MACE-MPA-0 (machine-learned potential) gives Ni6TiGe6 [P6/mmm] a mean atomic volume of 13.4 A^3/atom.
r2SCAN+SOC gives Mg14InGa [P4/mmm] (remark: doubtful) a density of states within about 0.4 eV of the Fermi energy of 0.346 states/eV per atom.
r²SCAN gives a neutral O vacancy (site 5 of 10) in MgZrTiO5 [Cm] (48-atom cell, from the pure elements) a formation energy E_f of 5.82 eV.
r2SCAN+SOC gives neutral Hf on the Ir site (Hf_Ir) in Ir3HfCa2 [P6_3/mmc] (36-atom cell) a density of states within about 0.4 eV of the Fermi energy of 0.616 states/eV per atom.
HSE predicts that neutral Cu on the Pt site (Cu_Pt) (next to 4 Cu and 8 Pt) in Cu2Pt3 [P4/m] (30-atom cell, Pt-rich) (remark: doubtful: it includes the strain energy of another functional's geometry) has a formation energy E_f of 0.07 eV.
r²SCAN predicts that Sc4Y2P2As3Sb [Cm] has a mean atomic volume of 22.2 A^3/atom.
PBEsol+DMFT gives a neutral vacancy on the Cr sublattice (V_Cr) in CrInBaF6 [P3m1] (54-atom cell) a largest long-lived d-shell local moment in the paramagnetic state of 2.942 Bohr magnetons and a largest instantaneous d-shell magnetic moment of 3.022 Bohr magnetons.
HSE03 gives the (11-20) facet of Cu3NiSr2Si2 [P3m1] (10.2 Å film) a density of states within about 0.2 eV of the Fermi energy of 0.372 states/eV per atom.
r²SCAN gives the (11-20) surface of Mg2Ag3In [P-3m1] (4.7 Å film) a mean nearest-neighbour distance of 2.833 Å, a vertical distance between the film's topmost and bottommost nuclei of 2.641 Å and a minimum interatomic distance of 2.819 Å.
HSE predicts that the (10-10) facet of AlZnAg2Y4 [R-3m] (5.8 Å film) (remark: doubtful: it includes the strain energy of another functional's geometry) has an E_surf of 1.22 J m-2.
DD-r2SCANH gives a neutral vacancy on the S sublattice (V_S) (site 5 of 5) in ZnCd5S5Te [Cm] (36-atom cell) a theoretical largest gap near EF of 2.161 eV and a theoretical energy gap between occupied and unoccupied states of 2.161 eV.
r²SCAN gives Sn incorporated on the Sb sublattice (Sn_Sb) (site 3 of 3) in CuPd3Sr2Sb4 [P-4m2] (1 in 16) a density of states within about 0.4 eV of the Fermi energy of 0.386 states/eV per atom.
optPBE-vdW gives Zr4CO [Pnc2] a density of states within about 0.4 eV of the Fermi energy of 0.761 states/eV per atom.
r²SCAN predicts that VRh7 [Fm-3m] has a density of states within about 0.4 eV of the Fermi energy of 1.054 states/eV per atom.
MGGAC gives H incorporated on the Si sublattice (H_Si) in wurtzite SiC (1 in 24) (remark: doubtful) a median optical transition energy of 8.306 eV.
r2SCAN+SOC predicts that neutral interstitial As (As_i) in CuGeAsTe [R3m] (28-atom cell, from the pure elements) (remark: doubtful: it includes the strain energy of another functional's geometry) has a formation energy E_f of 2.03 eV.
GGA-PBEsol predicts that the (11-20) facet of AlZnBa2 [R3m] (8.9 Å film) has a density of states within about 0.2 eV of the Fermi energy of 1.166 states/eV per atom.
PBEsol+D3 predicts that the (11-20) facet of Cd5SSe3Te [R3m] (6.5 Å film) has an EA of 3.87 eV.
r²SCAN predicts that Sc incorporated on the In sublattice (Sc_In) in BiIn [P4/nmm] (1 in 16) (remark: doubtful: it relaxed to a cell whose proportions differ from the given one's by over 8%) has a density of states within about 0.4 eV of the Fermi energy of 0.341 states/eV per atom.
HSE gives Mn substituting for Zn in chalcopyrite ZnSiAs2 [I-42d] (1 in 10) a lattice parameter along the a axis of 5.649 Å, a lattice constant c of 10.93 Å, a mean dopant–neighbour distance over the 4 closest atoms of 2.534 Å and a ΔV/V (per-atom volumes) of 0.584 %.
HSE gives Te incorporated on the As sublattice (Te_As) in In4N2AsSb [Pmm2] (1 in 4) a density of states within about 0.4 eV of the Fermi energy of 0.176 states/eV per atom.
GGA-PBEsol gives the (001) facet of Zn2Zr3O [P4_132] (7.2 Å film) a workfunction of 3.51 eV.
GGA-PBEsol gives the (110) facet of CdGeN2 [I-42d] (6.9 Å film) an E_vac − E_VBM of 5.60 eV.
rVV10 predicts that a sheet of TiSe2 [R-3m] (2 layers) has a density of states within about 0.2 eV of the Fermi energy of 0.307 states/eV per atom.